compound	case	theory	remark	result
a-HfO2 (6.7 OH/nm²)	reaction O-H* + SiMe2(NMe2)2 → O-SiMe2(NMe2)* + HNMe2 (SiMe2(NMe2)2 = bis(dimethylamino)dimethylsilane), A = 1.19 nm², P = 10 Pa	transition-state theory on r2SCAN+rVV10	not checked against measurements; one patch of a glass that a learned potential made; other bonds change too	E_A (Arrhenius) for volatile product desorption at 250 °C 0.45 eV; lg(A/s⁻¹), desorption of the gaseous product, T = 250 °C 16.7; log10 of the first-order rate constant for desorption of the gaseous product in s⁻¹ at 250 °C 12.3
amorphous Si3N4 with 4.3 NH2 and 4.3 NH per nm²	reaction N-H* + SiHCl3 → N-SiHCl2* + HCl, 1.16 nm² cell, gas at 10 Pa	transition-state theory on optB88-vdW//r2SCAN+rVV10	not checked against measurements; its edge-sharing tetrahedra may be unusually reactive; one patch of a glass that a learned potential made; the adsorbed by-product has given its proton to another atom; the slab has a lower form	E_A (Arrhenius) for volatile product desorption at 250 °C 0.66 eV; log10 of the first-order rate constant for desorption of the gaseous product in s⁻¹ at 250 °C 10.1
a-Al2O3 (7.2 OH/nm²)	reaction C4H10O3P* + H2 → BuPO3H2 + H* at a full inhibitor layer of butylphosphonic acid (bound by BuPO3H2 + OH* → PC4H10O3* + H2O; 5.4 per nm²), A = 1.11 nm², P = 10 Pa	transition-state theory on r2SCAN+rVV10	this method missed its lab check on layers' densities and losses; one patch of a glass that a learned potential made; other bonds change too; the reference surface relaxed to a lower form; the slab has a lower form	E_A (Arrhenius) for volatile product desorption at 250 °C 1.06 eV; lg(A/s⁻¹), desorption of the gaseous product, T = 250 °C 22.3; log10 of the first-order rate constant for desorption of the gaseous product in s⁻¹ at 250 °C 12.1
hydroxylated monoclinic ZrO2(-111), with 4.5 bridging OH per nm²	reaction O-H* + Si(nPr)(OMe)3 → O-Si(nPr)(OMe)2* + MeOH (Si(nPr)(OMe)3 = trimethoxy(propyl)silane), 1.33 nm² cell, gas at 10 Pa	transition-state theory on ωB97M-V//r2SCAN+rVV10	not checked against measurements	E_A (Arrhenius) for volatile product desorption at 250 °C 0.78 eV; log10 of the first-order rate constant for desorption of the gaseous product in s⁻¹ at 250 °C 9.2
wurtzite CoO(0001) with 5.7 bridging OH per nm² (a model of native cobalt oxide)	reaction C2H3O2* + H2 → AcOH + H* at a full inhibitor layer of acetic acid (bound by AcOH + OH* → C2H3O2* + H2O; 5.7 per nm²), A = 1.40 nm², P = 10 Pa	transition-state theory on r2SCAN+rVV10	this method missed its lab check on layers' densities and losses	E_A (Arrhenius) for volatile product desorption at 250 °C 1.44 eV; lg(A/s⁻¹), desorption of the gaseous product, T = 250 °C 17.4; log10 of the first-order rate constant for desorption of the gaseous product in s⁻¹ at 250 °C 3.6
OH- and H-passivated Si(100)-(2×1) with one of each on every dimer and the OH groups lined up on a single side of the row	reaction OH* + aniline → NHPh* + H2O, A = 1.18 nm², P = 10 Pa	transition-state theory on rev-vdW-DF2//r2SCAN+rVV10	not checked against measurements; with estimated vibrations	E_A (Arrhenius) for volatile product desorption at 250 °C 0.56 eV; log10 of the first-order rate constant for desorption of the gaseous product in s⁻¹ at 250 °C 11.2
bare Cu(111)	reaction [C6H6N]* + Hf(MeCp)2Me(OMe) → Me* + [C6H6N]Hf(MeCp)2(OMe) (Hf(MeCp)2Me(OMe) = methoxo(methyl)bis(methylcyclopentadienyl)hafnium) at a full inhibitor layer of aniline (bound by aniline → C6H6N* + ½ H2; 5.4 per nm²), less one molecule per cell,, 1.48 nm² cell, gas at 10 Pa	transition-state theory on optB88-vdW//r2SCAN+rVV10	not checked against measurements; a surface atom is drawn up, over an unknown barrier; the separated products may be too high; with estimated vibrations	E_A (Arrhenius) for volatile product desorption at 250 °C 1.17 eV; log10 of the first-order rate constant for desorption of the gaseous product in s⁻¹ at 250 °C 8.4
a-SiO2 (4.1 OH/nm²)	reaction O-H* + SiMe3Cl → O-SiMe3* + HCl (SiMe3Cl = chlorotrimethylsilane), A = 1.45 nm², P = 10 Pa	transition-state theory on optB88-vdW//r2SCAN+rVV10	not checked against measurements; one patch of a glass that a learned potential made; the slab has a lower form	E_A (Arrhenius) for volatile product desorption at 250 °C 0.30 eV; log10 of the first-order rate constant for desorption of the gaseous product in s⁻¹ at 250 °C 12.5
amorphous MoO3 with 4.1 OH per nm² (a model of molybdenum's native oxide)	reaction O-H* + Hf(OtBu)4 → O-Hf(OtBu)3* + tBuOH (Hf(OtBu)4 = tetrakis(tert-butoxo)hafnium), 1.46 nm² cell, gas at 10 Pa	transition-state theory on optB88-vdW//r2SCAN+rVV10	not checked against measurements; a structure isn't fully relaxed; an upper limit; one patch of a glass that a learned potential made; with estimated vibrations	E_A (Arrhenius) for volatile product desorption at 250 °C 0.72 eV; log10 of the first-order rate constant for desorption of the gaseous product in s⁻¹ at 250 °C 6.7
a-TiO2 (4.1 OH/nm²)	reaction O-H* + HfCp(NMe2)3 → O-Hf(C5H5)(NMe2)2* + HNMe2 (HfCp(NMe2)3 = (cyclopentadienyl)tris(dimethylamido)hafnium), A = 1.46 nm², P = 10 Pa	transition-state theory on HSE06-D3(BJ)//r2SCAN+rVV10	not checked against measurements; an upper limit; one patch of a glass that a learned potential made	E_A (Arrhenius) for volatile product desorption at 250 °C 1.36 eV; log10 of the first-order rate constant for desorption of the gaseous product in s⁻¹ at 250 °C 5.2
amorphous WO3 with 4.1 OH per nm² (a model of tungsten's native oxide)	reaction C2H3O2* + H* → AcOH at a full inhibitor layer of acetic acid (bound by AcOH + OH* → C2H3O2* + H2O; 3.4 per nm²), 1.46 nm² cell	transition-state theory on HSE06-D3(BJ)//r2SCAN+rVV10	r2SCAN+rVV10 missed its lab check on layers' densities and losses; one patch of a glass that a learned potential made	E_A (Arrhenius) for volatile product desorption at 250 °C 0.55 eV; log10 of the first-order rate constant for desorption of the gaseous product in s⁻¹ at 250 °C 12.9
a-Ta2O5 (4.7 OH/nm²)	reaction [C4H9O3P]H* + Ru(EtCp)2 → [C4H9O3P]Ru(EtCp)* + EtCpH (Ru(EtCp)2 = bis(ethylcyclopentadienyl)ruthenium) at a full inhibitor layer of butylphosphonic acid (bound by BuPO3H2 + OH* → PC4H10O3* + H2O; 4.7 per nm²), less one molecule per cell,, A = 1.27 nm², P = 10 Pa	transition-state theory on HSE06-D3(BJ)//r2SCAN+rVV10	not checked against measurements; one patch of a glass that a learned potential made; the reference layer relaxed to a lower form; the separated products may be too high; the slab has a lower form; with estimated vibrations	E_A (Arrhenius) for volatile product desorption at 250 °C 1.14 eV; log10 of the first-order rate constant for desorption of the gaseous product in s⁻¹ at 250 °C 8.7
bare Co(0001)	reaction C6H6N* + H2O → aniline + OH* at a full inhibitor layer of aniline (bound by aniline → C6H6N* + ½ H2; 2.0 per nm²), 1.47 nm² cell, gas at 10 Pa	transition-state theory on optB88-vdW//r2SCAN+rVV10	r2SCAN+rVV10 missed its lab check on layers' densities and losses; the reference surface isn't in its lowest form; with estimated vibrations	E_A (Arrhenius) for volatile product desorption at 250 °C 1.22 eV; log10 of the first-order rate constant for desorption of the gaseous product in s⁻¹ at 250 °C 7.2
Cu2O(100) with 5.6 bridging OH per nm² (a model of copper's native oxide)	reaction O-H* + Hf(OiPr)4 → O-Hf(OiPr)3* + iPrOH (Hf(OiPr)4 = tetraisopropoxohafnium), 1.43 nm² cell, gas at 10 Pa	transition-state theory on rev-vdW-DF2//r2SCAN+rVV10	not checked against measurements	E_A (Arrhenius) for volatile product desorption at 250 °C 0.52 eV; log10 of the first-order rate constant for desorption of the gaseous product in s⁻¹ at 250 °C 13.0
amorphous RuO2 film on Ru(0001) bearing 3.8 OH/nm² (model of the native oxide on Ru)	reaction O-H* + SiMe3(NMe2) → O-SiMe3* + HNMe2 (SiMe3(NMe2) = (dimethylamino)trimethylsilane), A = 1.57 nm², P = 10 Pa	transition-state theory on rev-vdW-DF2//r2SCAN+rVV10	not checked against measurements; its electronic state is in doubt; one patch of a glass that a learned potential made; other bonds change too; with estimated vibrations	E_A (Arrhenius) for volatile product desorption at 250 °C 1.20 eV; log10 of the first-order rate constant for desorption of the gaseous product in s⁻¹ at 250 °C 6.9
TiN(111), with a full layer of O in the places of the next N, and H on one O in three	reaction OH* + aniline → NHPh* + H2O, 0.93 nm² cell, gas at 10 Pa	transition-state theory on optB88-vdW//r2SCAN+rVV10	not checked against measurements	E_A (Arrhenius) for volatile product desorption at 250 °C 0.57 eV; log10 of the first-order rate constant for desorption of the gaseous product in s⁻¹ at 250 °C 10.3
clean (110) surface of tungsten	reaction [C4H4S]* + Mo(CO)6 → [C4H4S]Mo(CO)5* + CO at a full inhibitor layer of thiophene (bound by thiophene → C4H4S*; 2.7 per nm²), A = 1.48 nm², P = 10 Pa	transition-state theory on rev-vdW-DF2//r2SCAN+rVV10	not checked against measurements; other bonds change too; with estimated vibrations	E_A (Arrhenius) for volatile product desorption at 250 °C 2.60 eV; log10 of the first-order rate constant for desorption of the gaseous product in s⁻¹ at 250 °C -7.0
clean (0001) surface of ruthenium	reaction [C2H5O]* + Ru(tmm)(CO)3 → [C2H5O]Ru(tmm)(CO)2* + CO (Ru(tmm)(CO)3 = tricarbonyl(trimethylenemethane)ruthenium) at a full inhibitor layer of ethanol (bound by EtOH → C2H5O* + ½ H2; 5.7 per nm²), less one molecule per cell,, A = 1.57 nm², P = 10 Pa	transition-state theory on rev-vdW-DF2//r2SCAN+rVV10	not checked against measurements; with estimated vibrations	E_A (Arrhenius) for volatile product desorption at 250 °C 0.42 eV; log10 of the first-order rate constant for desorption of the gaseous product in s⁻¹ at 250 °C 10.6